Relaxed structures from a DFT study of Pb substituting for Cu at the Σ9 (221)[1-10] symmetric tilt grain boundary in fcc Cu; one Pb atom per 0.39 nm² of boundary, pulled along its normal at 0 K with the lateral lattice held, 80-site bicrystal 5.1 Å across at its narrowest with boundaries 12 Å apart

They can include metastable forms, forms that only their symmetry keeps from distorting, and reference structures, such as a clean host or a free molecule. Many lattices were held, and may come from another functional. Learned potentials proposed many of the starting structures, and made any amorphous part.

A periodic cell (78 Cu and 2 Pb atoms), relaxed in PBEsol with the lattice held, which leaves a tensile stress of 5.3 GPa along z:
80
Lattice="5.0476 0 0 2.5238 7.5715 0 0 0 25.7602" pbc="T T T"
Pb 5.662 2.359 0.515
Cu 4.417 7.361 0.509
Cu 6.913 7.361 0.51
Cu 3.137 3.115 1.216
Cu 1.871 5.155 1.861
Cu 4.405 5.155 1.86
Cu 3.14 7.18 2.619
Cu 5.664 7.174 2.615
Cu 1.894 1.716 3.062
Cu 4.39 1.716 3.063
Cu 3.142 3.814 3.662
Cu 5.667 3.809 3.665
Cu 4.406 5.879 4.349
Cu 6.927 5.881 4.352
Cu 3.145 0.447 4.948
Cu 0.623 0.452 4.941
Cu 1.883 2.538 5.503
Cu 4.409 2.538 5.504
Cu 3.148 4.621 6.134
Cu 5.67 4.622 6.137
Cu 4.409 6.736 6.739
Cu 6.936 6.736 6.736
Cu 0.624 1.248 7.369
Cu 3.151 1.248 7.369
Cu 1.889 3.339 7.924
Cu 4.411 3.334 7.932
Cu 3.15 5.478 8.524
Cu 5.677 5.476 8.522
Cu 4.414 7.543 9.21
Cu 6.937 7.548 9.209
Cu 3.139 2.07 9.809
Cu 5.69 2.07 9.808
Cu 1.893 4.183 10.259
Cu 4.417 4.177 10.255
Cu 3.151 6.202 11.014
Cu 5.686 6.202 11.013
Cu 1.895 0.674 11.653
Pb 4.42 1.43 12.357
Cu 3.14 3.998 12.365
Cu 5.692 3.995 12.364
Cu 3.178 6.741 13.462
Cu 5.652 6.744 13.461
Cu 1.891 4.772 14.306
Cu 4.416 4.752 14.307
Cu 3.142 2.623 14.711
Cu 5.683 2.624 14.718
Cu 1.888 0.491 15.277
Cu 4.412 0.48 15.292
Cu 3.155 6.008 16.035
Cu 5.673 6.01 16.035
Cu 1.889 3.827 16.601
Cu 4.411 3.829 16.611
Cu 0.626 1.698 17.13
Cu 3.149 1.7 17.13
Cu 4.411 7.21 17.837
Cu 6.936 7.206 17.838
Cu 3.148 5.07 18.409
Cu 5.673 5.07 18.404
Cu 1.886 2.93 18.986
Cu 4.41 2.929 18.986
Cu 0.624 0.866 19.647
Cu 3.148 0.865 19.647
Cu 4.41 6.297 20.223
Cu 6.932 6.297 20.229
Cu 3.146 4.155 20.795
Cu 5.669 4.159 20.794
Cu 1.885 2.095 21.503
Cu 4.408 2.097 21.504
Cu 3.147 7.537 22.022
Cu 5.668 7.54 22.031
Cu 1.885 5.355 22.597
Cu 4.403 5.357 22.596
Cu 5.669 3.314 23.341
Cu 3.145 3.303 23.357
Cu 1.892 1.171 23.922
Cu 4.398 1.17 23.916
Cu 3.142 6.614 24.324
Cu 5.667 6.594 24.325
Cu 1.906 4.622 25.173
Cu 4.38 4.625 25.172

A periodic cell (78 Cu and 2 Pb atoms), relaxed in PBEsol with the lattice held, which leaves a tensile stress of 9.0 GPa along z:
80
Lattice="5.0476 0 0 2.5238 7.5715 0 0 0 26.4893" pbc="T T T"
Pb 5.655 2.189 0.524
Cu 4.41 7.092 0.492
Cu 6.92 7.083 0.494
Cu 3.135 3.057 1.329
Cu 1.865 5.07 1.993
Cu 4.409 5.073 1.988
Cu 3.14 7.158 2.676
Cu 5.664 7.157 2.668
Cu 1.888 1.699 3.205
Cu 4.392 1.699 3.206
Cu 3.142 3.785 3.82
Cu 5.665 3.785 3.843
Cu 4.405 5.872 4.478
Cu 6.927 5.873 4.479
Cu 0.621 0.434 5.071
Cu 3.143 0.428 5.079
Cu 1.883 2.524 5.686
Cu 4.408 2.524 5.687
Cu 3.149 4.616 6.316
Cu 5.67 4.618 6.324
Cu 4.409 6.73 6.916
Cu 6.936 6.728 6.908
Cu 0.627 1.251 7.544
Cu 3.151 1.25 7.545
Cu 1.891 3.347 8.153
Cu 4.412 3.341 8.162
Cu 3.153 5.475 8.754
Cu 5.678 5.473 8.753
Cu 4.416 7.561 9.413
Cu 6.941 7.562 9.389
Cu 3.145 2.076 10.026
Cu 5.689 2.076 10.026
Cu 1.894 4.19 10.564
Cu 4.418 4.189 10.557
Cu 3.148 6.276 11.243
Cu 5.693 6.278 11.239
Cu 1.9 0.72 11.903
Pb 4.427 1.591 12.707
Cu 3.149 4.26 12.742
Cu 5.687 4.267 12.739
Cu 3.177 6.785 13.779
Cu 5.659 6.789 13.779
Cu 1.893 4.844 14.776
Cu 4.418 4.827 14.779
Cu 3.149 2.677 15.179
Cu 5.682 2.678 15.188
Cu 1.89 0.506 15.682
Cu 4.415 0.499 15.692
Cu 3.157 6.059 16.542
Cu 5.676 6.061 16.543
Cu 1.892 3.857 17.09
Cu 4.413 3.859 17.101
Cu 0.628 1.697 17.594
Cu 3.15 1.699 17.593
Cu 4.413 7.234 18.386
Cu 6.94 7.231 18.383
Cu 3.149 5.075 18.934
Cu 5.675 5.075 18.93
Cu 1.887 2.915 19.49
Cu 4.411 2.913 19.489
Cu 0.625 0.872 20.232
Cu 3.15 0.87 20.231
Cu 4.411 6.281 20.787
Cu 6.932 6.282 20.791
Cu 3.147 4.123 21.335
Cu 5.668 4.126 21.338
Cu 1.885 2.087 22.128
Cu 4.407 2.088 22.128
Cu 3.147 7.496 22.62
Cu 5.668 7.499 22.632
Cu 1.884 5.294 23.178
Cu 4.403 5.296 23.179
Cu 3.145 3.278 24.04
Cu 5.668 3.285 24.03
Cu 1.886 1.107 24.541
Cu 4.401 1.106 24.533
Cu 3.141 6.528 24.942
Cu 5.666 6.511 24.945
Cu 1.9 4.565 25.942
Cu 4.382 4.569 25.943

A periodic cell (78 Cu and 2 Pb atoms), relaxed in PBEsol with the lattice held, which leaves a tensile stress of 10.8 GPa along z:
80
Lattice="5.0476 0 0 2.5238 7.5715 0 0 0 27.2183" pbc="T T T"
Cu 4.421 6.834 0.403
Cu 6.932 6.826 0.406
Pb 5.666 1.912 0.662
Cu 3.148 2.97 1.558
Cu 1.868 5.025 2.171
Cu 4.411 5.031 2.17
Cu 3.145 7.153 2.708
Cu 5.669 7.16 2.685
Cu 1.891 1.67 3.399
Cu 4.399 1.669 3.401
Cu 3.144 3.768 4.012
Cu 5.667 3.768 4.028
Cu 4.408 5.885 4.605
Cu 6.928 5.886 4.604
Cu 0.621 0.414 5.229
Cu 3.144 0.41 5.238
Cu 1.882 2.519 5.876
Cu 4.408 2.52 5.875
Cu 3.147 4.626 6.491
Cu 5.668 4.628 6.498
Cu 4.407 6.726 7.1
Cu 6.933 6.725 7.093
Cu 0.622 1.261 7.716
Cu 3.149 1.262 7.716
Cu 1.886 3.371 8.353
Cu 4.409 3.367 8.362
Cu 3.146 5.468 8.987
Cu 5.674 5.466 8.986
Cu 1.887 0.013 9.579
Cu 4.411 0.014 9.563
Cu 3.141 2.112 10.191
Cu 5.68 2.112 10.191
Cu 1.888 4.193 10.905
Cu 4.411 4.2 10.883
Cu 3.141 6.324 11.422
Cu 5.684 6.326 11.419
Cu 1.889 0.811 12.033
Pb 4.42 1.869 12.929
Cu 3.146 4.52 13.187
Cu 5.682 4.525 13.184
Cu 3.169 6.998 13.87
Cu 5.66 7 13.869
Cu 1.889 5.286 15.264
Cu 4.414 5.272 15.273
Cu 3.149 2.996 15.479
Cu 5.678 2.997 15.484
Cu 1.889 0.64 15.752
Cu 4.413 0.622 15.768
Cu 3.152 6.428 17.189
Cu 5.672 6.428 17.191
Cu 1.891 4.044 17.469
Cu 4.413 4.046 17.483
Cu 0.632 1.693 17.706
Cu 3.152 1.695 17.708
Cu 4.411 7.508 19.163
Cu 6.939 7.505 19.158
Cu 3.153 5.142 19.422
Cu 5.678 5.139 19.421
Cu 1.894 2.766 19.685
Cu 4.42 2.762 19.684
Cu 0.628 1.02 21.125
Cu 3.153 1.016 21.123
Cu 4.417 6.211 21.387
Cu 6.94 6.214 21.388
Cu 3.16 3.845 21.646
Cu 5.68 3.848 21.651
Cu 1.895 2.086 23.101
Cu 4.415 2.088 23.103
Cu 3.157 7.307 23.326
Cu 5.679 7.309 23.34
Cu 1.899 4.925 23.619
Cu 4.418 4.925 23.62
Cu 5.681 3.16 25.041
Cu 3.158 3.141 25.057
Cu 1.897 0.785 25.33
Cu 4.415 0.784 25.325
Cu 3.156 6.08 25.536
Cu 5.681 6.067 25.545
Cu 1.911 4.352 26.938
Cu 4.402 4.355 26.941

A periodic cell (78 Cu and 2 Pb atoms), relaxed in PBEsol with the lattice held, which leaves a tensile stress of 13.6 GPa along z:
80
Lattice="5.0476 0 0 2.5238 7.5715 0 0 0 27.9474" pbc="T T T"
Cu 4.422 6.732 0.398
Cu 6.938 6.726 0.403
Pb 0.626 1.828 0.697
Cu 3.157 2.922 1.681
Cu 1.878 4.988 2.259
Cu 4.42 4.993 2.256
Cu 5.674 7.133 2.749
Cu 3.151 7.125 2.779
Cu 1.897 1.629 3.552
Cu 4.406 1.627 3.554
Cu 3.151 3.746 4.142
Cu 5.673 3.747 4.161
Cu 4.413 5.874 4.723
Cu 6.933 5.876 4.724
Cu 0.627 0.39 5.4
Cu 3.149 0.384 5.413
Cu 1.887 2.511 6.042
Cu 4.412 2.511 6.042
Cu 3.15 4.628 6.65
Cu 5.672 4.63 6.659
Cu 4.41 6.717 7.302
Cu 6.937 6.716 7.294
Cu 0.625 1.263 7.909
Cu 3.15 1.264 7.91
Cu 1.888 3.389 8.539
Cu 4.41 3.385 8.553
Cu 3.148 5.472 9.23
Cu 5.677 5.469 9.229
Cu 1.887 0.029 9.811
Cu 4.412 0.028 9.791
Cu 3.14 2.147 10.399
Cu 5.679 2.148 10.399
Cu 1.887 4.213 11.206
Cu 4.409 4.222 11.174
Cu 3.141 6.354 11.697
Cu 5.684 6.359 11.694
Cu 1.882 0.853 12.27
Pb 4.412 1.95 13.255
Cu 3.141 4.617 13.554
Cu 5.672 4.623 13.551
Cu 3.164 7.072 14.196
Cu 5.652 7.075 14.197
Cu 1.882 5.376 15.691
Cu 4.407 5.364 15.703
Cu 3.146 3.055 15.944
Cu 5.67 3.056 15.948
Cu 1.884 0.625 16.178
Cu 4.409 0.617 16.182
Cu 3.145 6.463 17.706
Cu 5.666 6.461 17.709
Cu 1.886 4.085 17.946
Cu 4.408 4.088 17.961
Cu 0.628 1.693 18.152
Cu 3.148 1.694 18.154
Cu 4.406 7.546 19.716
Cu 6.933 7.545 19.711
Cu 3.15 5.147 19.951
Cu 5.674 5.142 19.952
Cu 1.89 2.745 20.172
Cu 4.416 2.741 20.171
Cu 0.623 1.037 21.729
Cu 3.148 1.033 21.728
Cu 4.414 6.203 21.949
Cu 6.937 6.208 21.949
Cu 3.157 3.804 22.184
Cu 5.677 3.805 22.189
Cu 1.891 2.084 23.746
Cu 4.411 2.086 23.747
Cu 3.156 7.263 23.939
Cu 5.679 7.265 23.955
Cu 1.897 4.889 24.191
Cu 4.418 4.887 24.194
Cu 3.155 3.155 25.721
Cu 5.678 3.162 25.718
Cu 1.894 0.723 25.957
Cu 4.417 0.723 25.952
Cu 3.156 5.986 26.198
Cu 5.681 5.974 26.21
Cu 1.911 4.275 27.704
Cu 4.398 4.277 27.705

A periodic cell (78 Cu and 2 Pb atoms), relaxed in PBEsol with the lattice held, which leaves a tensile stress of 15.5 GPa along z:
80
Lattice="5.0476 0 0 2.5238 7.5715 0 0 0 28.6765" pbc="T T T"
Cu 4.422 6.624 0.366
Cu 6.947 6.623 0.369
Pb 0.633 1.764 0.776
Cu 3.16 2.821 1.825
Cu 1.88 4.925 2.289
Cu 4.419 4.929 2.286
Cu 5.675 7.096 2.731
Cu 3.152 7.078 2.784
Cu 1.899 1.518 3.757
Cu 4.404 1.516 3.759
Cu 3.148 3.703 4.236
Cu 5.671 3.702 4.243
Cu 4.412 5.876 4.75
Cu 6.93 5.879 4.752
Cu 0.625 0.319 5.653
Cu 3.148 0.316 5.676
Cu 1.883 2.501 6.189
Cu 4.408 2.501 6.193
Cu 3.146 4.672 6.715
Cu 5.667 4.672 6.721
Cu 4.406 6.685 7.598
Cu 6.932 6.684 7.591
Cu 0.62 1.284 8.118
Cu 3.144 1.284 8.125
Cu 1.881 3.468 8.638
Cu 4.403 3.465 8.66
Cu 3.14 5.48 9.562
Cu 5.67 5.477 9.561
Cu 1.879 0.081 10.078
Cu 4.405 0.083 10.069
Cu 3.129 2.265 10.558
Cu 5.672 2.267 10.555
Cu 4.4 4.277 11.528
Cu 1.878 4.26 11.579
Cu 3.132 6.426 12.027
Cu 5.67 6.431 12.023
Cu 1.867 0.962 12.49
Pb 4.396 2.015 13.539
Cu 3.139 4.727 13.944
Cu 5.662 4.728 13.939
Cu 3.163 7.164 14.586
Cu 5.649 7.161 14.588
Cu 1.88 5.443 16.127
Cu 4.404 5.428 16.142
Cu 3.146 3.104 16.447
Cu 5.666 3.103 16.453
Cu 1.881 0.632 16.647
Cu 4.407 0.635 16.639
Cu 3.143 6.489 18.212
Cu 5.666 6.486 18.214
Cu 1.884 4.123 18.447
Cu 4.407 4.123 18.463
Cu 0.625 1.701 18.643
Cu 3.147 1.703 18.643
Cu 6.931 7.561 20.249
Cu 4.404 7.562 20.253
Cu 5.673 5.147 20.484
Cu 3.149 5.153 20.484
Cu 1.89 2.741 20.689
Cu 4.414 2.736 20.689
Cu 0.623 1.037 22.3
Cu 3.147 1.033 22.3
Cu 4.413 6.192 22.505
Cu 6.936 6.196 22.505
Cu 3.155 3.783 22.736
Cu 5.676 3.783 22.74
Cu 1.889 2.072 24.347
Cu 4.41 2.072 24.348
Cu 3.154 7.223 24.527
Cu 5.677 7.224 24.542
Cu 1.895 4.858 24.774
Cu 4.418 4.857 24.776
Cu 3.154 3.144 26.343
Cu 5.676 3.14 26.351
Cu 1.892 0.671 26.542
Cu 4.419 0.669 26.538
Cu 3.156 5.917 26.847
Cu 5.68 5.904 26.86
Cu 1.909 4.188 28.404
Cu 4.395 4.186 28.405

A periodic cell (78 Cu and 2 Pb atoms), relaxed in PBEsol with the lattice held, which leaves a tensile stress of 14.3 GPa along z:
80
Lattice="5.0476 0 0 2.5238 7.5715 0 0 0 29.041" pbc="T T T"
Cu 4.424 6.607 0.217
Cu 6.954 6.602 0.224
Pb 0.695 1.899 0.835
Cu 3.224 2.479 2.126
Cu 1.929 4.769 2.128
Cu 4.441 4.781 2.127
Cu 3.171 7.013 2.48
Cu 5.694 7.069 2.455
Cu 1.923 1.178 4.006
Cu 4.434 1.167 4.016
Cu 5.683 3.555 4.138
Cu 3.16 3.631 4.267
Cu 4.423 5.943 4.461
Cu 6.94 5.943 4.458
Cu 0.641 0.064 6.007
Cu 3.166 0.061 6.02
Cu 1.889 2.453 6.229
Cu 4.418 2.454 6.236
Cu 5.672 4.818 6.447
Cu 3.143 4.849 6.492
Cu 4.42 6.501 7.998
Cu 6.939 6.533 8.043
Cu 0.622 1.325 8.253
Cu 3.151 1.327 8.261
Cu 1.874 3.719 8.469
Cu 4.398 3.716 8.483
Cu 3.139 5.407 10.028
Cu 5.671 5.407 10.031
Cu 1.88 0.148 10.221
Cu 4.405 0.224 10.352
Cu 3.117 2.603 10.484
Cu 5.654 2.612 10.473
Cu 1.869 4.282 12.035
Cu 4.391 4.338 12.01
Cu 1.822 1.299 12.363
Cu 3.127 6.571 12.363
Cu 5.639 6.582 12.359
Pb 4.348 1.879 13.649
Cu 3.134 4.743 14.273
Cu 5.65 4.753 14.266
Cu 3.145 7.138 14.99
Cu 5.654 7.134 15.003
Cu 1.872 5.382 16.456
Cu 4.394 5.385 16.461
Cu 3.138 3.071 16.759
Cu 5.655 3.072 16.768
Cu 1.874 0.646 16.987
Cu 4.401 0.659 16.974
Cu 3.133 6.473 18.501
Cu 5.658 6.472 18.502
Cu 1.876 4.108 18.747
Cu 4.398 4.112 18.757
Cu 0.619 1.704 18.966
Cu 3.141 1.706 18.966
Cu 4.397 7.548 20.522
Cu 6.922 7.552 20.517
Cu 5.665 5.147 20.764
Cu 3.14 5.151 20.763
Cu 4.407 2.748 20.985
Cu 1.883 2.752 20.985
Cu 0.614 1.03 22.546
Cu 3.138 1.026 22.547
Cu 4.406 6.2 22.768
Cu 6.928 6.205 22.766
Cu 3.148 3.804 23.009
Cu 5.67 3.801 23.014
Cu 1.879 2.075 24.565
Cu 4.401 2.077 24.566
Cu 3.147 7.239 24.772
Cu 5.668 7.244 24.783
Cu 1.886 4.879 25.029
Cu 4.412 4.877 25.03
Cu 3.145 3.134 26.544
Cu 5.666 3.119 26.558
Cu 1.884 0.71 26.773
Cu 4.412 0.708 26.763
Cu 3.154 5.968 27.069
Cu 5.675 5.971 27.075
Cu 1.886 4.222 28.525
Cu 4.394 4.212 28.544

A periodic cell (78 Cu and 2 Pb atoms), relaxed in PBEsol with the lattice held, which leaves a tensile stress of 14.2 GPa along z:
80
Lattice="5.0476 0 0 2.5238 7.5715 0 0 0 28.8587" pbc="T T T"
Cu 4.432 6.618 0.221
Cu 6.958 6.619 0.225
Pb 0.688 1.839 0.746
Cu 3.217 2.524 2.042
Cu 1.929 4.791 2.128
Cu 4.443 4.801 2.131
Cu 3.174 7.025 2.488
Cu 5.697 7.076 2.457
Cu 1.925 1.215 3.957
Cu 4.432 1.208 3.966
Cu 5.688 3.572 4.127
Cu 3.164 3.625 4.227
Cu 4.426 5.936 4.458
Cu 6.942 5.937 4.454
Cu 0.643 0.083 5.949
Cu 3.167 0.081 5.966
Cu 1.892 2.454 6.196
Cu 4.42 2.457 6.204
Cu 5.675 4.806 6.44
Cu 3.148 4.826 6.473
Cu 4.42 6.518 7.941
Cu 6.941 6.536 7.972
Cu 0.624 1.315 8.21
Cu 3.152 1.318 8.218
Cu 1.877 3.689 8.448
Cu 4.402 3.687 8.465
Cu 3.142 5.408 9.953
Cu 5.673 5.408 9.956
Cu 1.88 0.15 10.189
Cu 4.404 0.201 10.283
Cu 3.119 2.555 10.46
Cu 5.661 2.561 10.451
Cu 4.395 4.319 11.922
Cu 1.872 4.27 11.955
Cu 3.127 6.543 12.277
Cu 5.642 6.553 12.28
Cu 1.83 1.24 12.383
Pb 4.36 1.957 13.678
Cu 3.137 4.738 14.191
Cu 5.658 4.737 14.188
Cu 3.166 7.167 14.834
Cu 5.664 7.155 14.849
Cu 1.883 5.431 16.341
Cu 4.404 5.429 16.349
Cu 3.15 3.103 16.61
Cu 5.668 3.103 16.618
Cu 1.888 0.663 16.846
Cu 4.414 0.674 16.832
Cu 3.145 6.5 18.378
Cu 5.67 6.498 18.379
Cu 1.889 4.125 18.611
Cu 4.41 4.128 18.624
Cu 0.632 1.724 18.821
Cu 3.153 1.725 18.822
Cu 4.408 7.568 20.393
Cu 6.934 7.569 20.388
Cu 3.151 5.163 20.629
Cu 5.676 5.158 20.63
Cu 1.894 2.76 20.846
Cu 4.419 2.756 20.846
Cu 0.626 1.04 22.416
Cu 3.15 1.035 22.417
Cu 4.417 6.204 22.633
Cu 6.939 6.208 22.633
Cu 3.159 3.8 22.869
Cu 5.681 3.798 22.875
Cu 1.891 2.07 24.439
Cu 4.412 2.071 24.439
Cu 3.158 7.238 24.639
Cu 5.679 7.242 24.651
Cu 1.898 4.869 24.884
Cu 4.423 4.867 24.886
Cu 3.155 3.13 26.415
Cu 5.676 3.119 26.428
Cu 4.423 0.693 26.643
Cu 1.894 0.694 26.652
Cu 3.163 5.94 26.917
Cu 5.685 5.939 26.924
Cu 1.899 4.21 28.406
Cu 4.399 4.196 28.424

A periodic cell (78 Cu and 2 Pb atoms), relaxed in RPBE with the lattice held, which leaves a compressive stress of 3.3 GPa along z:
80
Lattice="5.2044 0 0 2.6022 7.8066 0 0 0 25.0568" pbc="T T T"
Cu 2.607 0.593 0.598
Cu 5.096 0.582 0.603
Pb 1.237 2.905 0.652
Cu 3.842 2.932 1.105
Cu 2.613 5.285 1.638
Cu 5.17 5.291 1.644
Cu 3.872 7.325 2.418
Cu 6.472 7.297 2.433
Cu 2.583 1.678 2.971
Cu 5.159 1.679 2.969
Cu 3.883 3.902 3.482
Cu 6.488 3.904 3.5
Cu 2.579 6.033 4.164
Cu 5.179 6.032 4.166
Cu 1.279 0.42 4.79
Cu 3.881 0.414 4.802
Cu 2.582 2.601 5.334
Cu 5.187 2.603 5.335
Cu 3.886 4.764 5.946
Cu 6.485 4.767 5.951
Cu 2.587 6.936 6.578
Cu 5.186 6.94 6.584
Cu 1.284 1.294 7.194
Cu 3.888 1.296 7.195
Cu 2.588 3.483 7.727
Cu 5.189 3.477 7.739
Cu 3.893 5.672 8.364
Cu 6.493 5.671 8.365
Cu 5.193 7.802 9.047
Cu 7.792 7.8 9.028
Cu 1.306 2.218 9.558
Cu 3.883 2.219 9.559
Cu 2.598 4.408 10.097
Cu 5.2 4.379 10.112
Cu 3.917 6.415 10.887
Cu 6.474 6.417 10.89
Cu 2.606 0.965 11.423
Pb 5.208 0.992 11.875
Cu 1.363 3.307 11.927
Cu 3.852 3.309 11.93
Cu 2.582 6.585 13.131
Cu 5.188 6.815 13.067
Cu 3.919 4.728 13.826
Cu 6.451 4.728 13.822
Cu 2.592 2.518 14.108
Cu 5.193 2.575 14.234
Cu 1.286 0.388 14.795
Cu 3.9 0.388 14.793
Cu 5.196 6.087 15.53
Cu 2.596 6.055 15.562
Cu 1.306 3.841 16.11
Cu 3.898 3.84 16.112
Cu 2.603 1.688 16.608
Cu 5.204 1.685 16.641
Cu 3.905 7.38 17.304
Cu 6.507 7.381 17.298
Cu 2.611 5.184 17.907
Cu 5.21 5.189 17.891
Cu 1.316 3.005 18.483
Cu 3.913 3.006 18.489
Cu 2.617 0.891 19.096
Cu 5.213 0.892 19.103
Cu 3.92 6.515 19.694
Cu 6.519 6.52 19.679
Cu 2.626 4.323 20.288
Cu 5.227 4.324 20.281
Cu 1.325 2.212 20.944
Cu 3.925 2.21 20.977
Cu 2.629 0.057 21.474
Cu 5.221 0.056 21.477
Cu 6.539 5.649 22.024
Cu 3.939 5.618 22.055
Cu 2.627 3.509 22.793
Cu 5.241 3.51 22.787
Cu 1.331 1.323 23.351
Cu 3.928 1.38 23.477
Cu 2.693 6.976 23.766
Cu 5.225 6.976 23.761
Cu 3.94 4.888 24.519
Cu 6.555 5.117 24.454

A periodic cell (78 Cu and 2 Pb atoms), relaxed in RPBE with the lattice held, which leaves a tensile stress of 0.3 GPa along z:
80
Lattice="5.2044 0 0 2.6022 7.8066 0 0 0 25.8085" pbc="T T T"
Pb 5.848 2.664 0.533
Cu 1.971 0.151 0.581
Cu 4.511 0.161 0.581
Cu 3.244 3.177 1.125
Cu 1.942 5.307 1.814
Cu 4.535 5.31 1.814
Cu 3.24 7.339 2.611
Cu 5.843 7.319 2.615
Cu 1.963 1.698 3.004
Cu 4.524 1.698 3.005
Cu 3.242 3.877 3.618
Cu 5.846 3.872 3.617
Cu 4.544 6 4.343
Cu 7.146 6.001 4.346
Cu 0.644 0.42 4.943
Cu 3.244 0.414 4.952
Cu 1.942 2.565 5.481
Cu 4.547 2.565 5.482
Cu 3.246 4.709 6.132
Cu 5.846 4.709 6.135
Cu 4.547 6.899 6.754
Cu 7.152 6.9 6.755
Cu 0.644 1.236 7.398
Cu 3.25 1.237 7.399
Cu 1.948 3.39 7.93
Cu 4.547 3.384 7.939
Cu 3.25 5.61 8.547
Cu 5.854 5.609 8.546
Cu 4.552 7.727 9.265
Cu 7.154 7.736 9.281
Cu 3.229 2.103 9.865
Cu 5.875 2.104 9.863
Cu 1.953 4.283 10.271
Cu 4.555 4.267 10.273
Cu 3.257 6.303 11.094
Cu 5.857 6.304 11.094
Cu 1.951 0.631 11.73
Pb 4.552 1.302 12.364
Cu 3.228 3.845 12.355
Cu 5.881 3.839 12.355
Cu 3.285 6.923 13.546
Cu 5.819 6.926 13.544
Cu 4.554 4.835 14.245
Cu 1.951 4.862 14.247
Cu 3.239 2.666 14.729
Cu 5.864 2.667 14.732
Cu 1.949 0.5 15.33
Cu 4.551 0.482 15.352
Cu 3.254 6.15 16.03
Cu 5.851 6.153 16.028
Cu 1.951 3.939 16.619
Cu 4.551 3.941 16.626
Cu 0.648 1.764 17.183
Cu 3.25 1.765 17.184
Cu 4.552 7.428 17.849
Cu 7.154 7.424 17.853
Cu 3.249 5.239 18.45
Cu 5.853 5.24 18.443
Cu 1.948 3.052 19.048
Cu 4.55 3.051 19.048
Cu 0.647 0.909 19.677
Cu 3.25 0.909 19.677
Cu 4.551 6.531 20.281
Cu 7.152 6.531 20.288
Cu 3.248 4.342 20.878
Cu 5.85 4.346 20.874
Cu 1.947 2.192 21.538
Cu 4.55 2.194 21.538
Cu 0.647 0.022 22.108
Cu 3.247 0.023 22.113
Cu 1.949 5.622 22.702
Cu 4.545 5.624 22.7
Cu 3.248 3.458 23.382
Cu 5.851 3.477 23.359
Cu 1.959 1.297 24
Cu 4.535 1.296 23.996
Cu 3.244 6.938 24.503
Cu 5.847 6.908 24.499
Cu 1.983 4.832 25.162
Cu 4.51 4.835 25.159

A periodic cell (78 Cu and 2 Pb atoms), relaxed in RPBE with the lattice held, which leaves a tensile stress of 3.5 GPa along z:
80
Lattice="5.2044 0 0 2.6022 7.8066 0 0 0 26.5602" pbc="T T T"
Pb 5.839 2.41 0.539
Cu 4.556 7.517 0.517
Cu 7.134 7.511 0.518
Cu 3.237 3.229 1.269
Cu 1.931 5.305 1.945
Cu 4.548 5.307 1.943
Cu 3.242 7.406 2.699
Cu 5.844 7.398 2.694
Cu 1.958 1.767 3.177
Cu 4.528 1.767 3.178
Cu 3.244 3.925 3.787
Cu 5.846 3.921 3.797
Cu 4.547 6.06 4.487
Cu 7.147 6.061 4.488
Cu 0.646 0.46 5.095
Cu 3.246 0.453 5.103
Cu 1.946 2.611 5.682
Cu 4.549 2.611 5.684
Cu 3.25 4.759 6.325
Cu 5.849 4.759 6.33
Cu 4.55 6.937 6.948
Cu 7.155 6.936 6.943
Cu 0.649 1.28 7.587
Cu 3.253 1.279 7.589
Cu 1.953 3.437 8.171
Cu 4.553 3.429 8.178
Cu 3.254 5.636 8.786
Cu 5.858 5.634 8.785
Cu 4.557 7.771 9.483
Cu 7.159 7.776 9.474
Cu 3.241 2.122 10.094
Cu 5.875 2.122 10.093
Cu 1.957 4.297 10.583
Cu 4.559 4.289 10.577
Cu 3.253 6.394 11.327
Cu 5.871 6.396 11.325
Cu 1.962 0.664 12
Pb 4.565 1.49 12.737
Cu 3.245 4.197 12.76
Cu 5.87 4.201 12.759
Cu 3.282 6.923 13.875
Cu 5.832 6.927 13.872
Cu 1.954 4.908 14.781
Cu 4.558 4.886 14.784
Cu 3.247 2.702 15.197
Cu 5.865 2.703 15.203
Cu 1.952 0.496 15.745
Cu 4.555 0.485 15.761
Cu 3.257 6.193 16.547
Cu 5.854 6.195 16.546
Cu 1.953 3.939 17.137
Cu 4.553 3.942 17.148
Cu 0.65 1.738 17.666
Cu 3.251 1.74 17.667
Cu 4.553 7.427 18.399
Cu 7.157 7.424 18.398
Cu 3.25 5.221 18.989
Cu 5.854 5.221 18.984
Cu 1.948 3.012 19.579
Cu 4.551 3.01 19.579
Cu 0.648 0.886 20.259
Cu 3.251 0.884 20.259
Cu 4.551 6.482 20.85
Cu 7.151 6.482 20.855
Cu 3.247 4.276 21.44
Cu 5.848 4.279 21.44
Cu 1.947 2.155 22.171
Cu 4.548 2.157 22.171
Cu 3.248 7.761 22.691
Cu 5.847 7.763 22.703
Cu 1.947 5.509 23.292
Cu 4.543 5.51 23.292
Cu 3.246 3.398 24.09
Cu 5.848 3.41 24.073
Cu 1.952 1.193 24.642
Cu 4.538 1.192 24.637
Cu 3.243 6.815 25.056
Cu 5.846 6.794 25.058
Cu 1.969 4.774 25.96
Cu 4.518 4.777 25.957
